Computed values

r²SCAN-D4/SMD//B3LYP-D4 with no outer waters predicts that the aqueous conversion of C5H2F6O2 (singlet, closed by a hydrogen bond from an acidic OH to another of its oxygens, protonated at carbonyl O) to C5H2F6O2 (singlet, protonated at C) (ligand, in any protonation state: hexafluoroacetylacetonate) (remark: not checked against measurements) has a standard Gibbs free energy change at 25 °C of 24.6 kJ/mol.
PBE0-D3(BJ)/SMD//B3LYP-D4 with no outer waters predicts that the aqueous conversion of [In(C6H15NO3)(H2O)3]³⁺ (capped octahedral, singlet, ligand bound by 3 alcohol OH and 1 amine N, protonated at coordinated alcohol O ×3) to [In(C6H15NO3)(H2O)5]³⁺ (octahedral, singlet, ligand bound by 1 alcohol O, protonated at alcohol O ×2 and amine N) (balanced by liquid water; ligand, in any protonation state: triethanolamine) (remark: not checked against measurements) has a standard Gibbs free energy change at 25 °C of 15.3 kJ/mol.
LC-ωPBE-D3(BJ)/SMD//B3LYP-D4 with no outer waters gives the aqueous conversion of [Cu(C5H7NO4)(H2O)3] (square pyramidal, doublet, ligand bound by 1 amine N and 1 carboxyl O) to [Cu(C5H7NO4)(H2O)2] (square pyramidal, doublet, ligand bound by 1 amine N and 2 carboxyl O) (balanced by liquid water; ligand, in any protonation state: L-glutamate) (remark: not checked against measurements) a standard Gibbs free energy change at 25 °C of -0.3 kJ/mol.
ωB97M-V/SMD//B3LYP-D4 with 12 explicit outer waters and a learned potential's vibrations predicts that the aqueous conversion of [Co(C2H3O3)(H2O)4]⁺ (octahedral, quartet, ligand bound by 1 alcohol OH and 1 carboxyl O, protonated at coordinated alcohol O) to [Co(C2H3O3)(H2O)5]⁺ (octahedral, quartet, ligand bound by 1 carboxyl O, protonated at alcohol O) (balanced by liquid water; ligand, in any protonation state: glycolate) (remark: not checked against measurements; unsure by about 10 kJ/mol) has a standard Gibbs free energy change at 25 °C of 15.0 kJ/mol.
LC-ωPBE-D3(BJ)/SMD//B3LYP-D4 with no outer waters predicts that the aqueous conversion of [Fe(C6H4N3)(H2O)5]⁺ (octahedral, quintet, ligand bound by 1 ring N) to [Fe(C6H5N3)(OH)(H2O)4]⁺ (octahedral, quintet, ligand bound by 1 ring N, protonated at ring N) (balanced by liquid water; ligand, in any protonation state: benzotriazole) (remark: not checked against measurements) has a standard Gibbs free energy change at 25 °C of 14.2 kJ/mol.
PBE0-D3(BJ)/SMD//B3LYP-D4 with no outer waters predicts that the aqueous conversion of [Cu(C2H4NO2)(H2O)] (distorted T-shaped, singlet, ligand bound by 1 amine N and 1 carboxyl O) to [Cu(C2H4NO2)(H2O)3] (seesaw, singlet, ligand bound by 1 amine N) (balanced by liquid water; ligand, in any protonation state: glycinate) (remark: not checked against measurements) has a standard Gibbs free energy change at 25 °C of 25.8 kJ/mol.
ωB97M-V/SMD//B3LYP-D4 with 12 explicit outer waters and a learned potential's vibrations predicts that the aqueous conversion of [MoO(OH)5]²⁻ (octahedral, doublet) to [MoO2(OH)3]²⁻ (trigonal bipyramidal, doublet) (H₂O(l) used to balance the equation) (remark: not checked against measurements; unsure by about 10 kJ/mol) has a standard Gibbs free energy change at 25 °C of 6.0 kJ/mol.
ωB97M-V/SMD//B3LYP-D4 with no outer waters predicts that the aqueous conversion of [Co(HPO4)(H2O)5] (octahedral, quartet, ligand bound by 1 phosphoryl O, protonated at phosphoryl O) to [Co(HPO4)(H2O)4] (octahedral, quartet, ligand bound by 2 phosphoryl O, protonated at phosphoryl O) (balanced by liquid water; ligand, in any protonation state: phosphate) (remark: not checked against measurements; a structure keeps a stray imaginary mode) has a standard Gibbs free energy change at 25 °C of 8.7 kJ/mol.